Compound, Space group, Method, Result
TiCu2Al, Fm-3m, DFT-LDA, bulk modulus B 164 GPa
ZnAgSb, F-43m, PET-OMAD-S (machine-learned potential), second-order elastic constant C11 70.59 GPa; second-order elastic constant C12 75.94 GPa; second-order elastic constant C44 1.78 GPa
Zr3TiN4, Pm-3m, r²SCAN, E_form -1.90 eV/atom
Hf2ZrC2N, P3m1, r²SCAN, calculated electronic band gap 0.00 eV